When CsYW2O8 in C2/c is calculated with DD-r2SCANH with spin-orbit coupling, the computed energy gap is 5.8 eV.

We ran r2SCAN+rVV10 on Sc10Sn3Sb3 in P-62m and found that its computed energy gap is 0.0 eV.

When Mg4ZrTi5O16 in P1 is calculated with DFT-HSE06, the computed energy gap is 4.6 eV.

When In₂CuSe₃I in Cm, monoclinic is calculated with DFT-r2SCAN, the computed energy gap is 0.5 eV.